Si on the C site (Si_{C}) (site 2 of 2) in C3N [Cmmm] (sublattice concentration 1/24) was studied in HSE06+D3(BJ) (remark: doubtful: the cell isn't fully relaxed), where its substitution energy E_sub equals 4.28 eV.

P substituting for Ge (site 4 of 7) in SnGe5 [Pmm2] (1 in 20) was studied in HSE06 (remark: doubtful: it includes the strain energy of another functional's geometry), where its substitution energy E_sub equals 0.66 eV.

Within PBEsol, Ti on the Zr site (Ti_{Zr}) in ScZr4 [C2/m] (sublattice concentration 1/24) is found to have a substitution energy E_sub of 0.22 eV.

Li substituting for C in rhombohedral graphite (C) [R-3m] (1 in 50) was studied in rVV10, where its substitution energy E_sub equals 6.52 eV.

Within MACE-MPA-0 (machine-learned potential), W on the Mo site (W_{Mo}) (8-fold site) in a sheet of MoSTe (sublattice concentration 1/12) is found to have a substitution energy E_sub of 0.43 eV.

Within HSE06, Cl on the Se site (Cl_{Se}) in HgZnSe2 [P-4m2] (sublattice concentration 1/16) (remark: doubtful: it includes the strain energy of another functional's geometry) is found to have a substitution energy E_sub of 0.58 eV.

Nb substituting for Ti in B2 TiRu [Pm-3m] (1 in 16) was studied in HSE06 (remark: doubtful), where its substitution energy E_sub equals 1.18 eV.

Re on the Mg site (Re_{Mg}) in wurtzite MgTe (sublattice concentration 1/24) was studied in PBEsol, where its substitution energy E_sub equals 6.08 eV.

Within HSE06, N on the O site (N_{O}) in Ba2CdPoO6 [Fm-3m] (sublattice concentration 1/24) (remark: doubtful: it includes the strain energy of another functional's geometry) is found to have a substitution energy E_sub of 5.25 eV.

Te on the S site (Te_{S}) in FrNa2AsS4 [I-42m] (sublattice concentration 1/16) was studied in r2SCAN, where its substitution energy E_sub equals 0.77 eV.

Within rev-vdW-DF2, Sn on the Al site (Sn_{Al}) in La2PtAl [R3m] (sublattice concentration 1/8) (remark: doubtful: it includes the strain energy of another functional's geometry) is found to have a substitution energy E_sub of 0.06 eV.

Pb substituting for As (site 2 of 3) in Ca2Pt3CuAs4 [C222] (1 in 12) was studied in optPBE-vdW (remark: doubtful: it includes the strain energy of another functional's geometry), where its substitution energy E_sub equals 0.91 eV.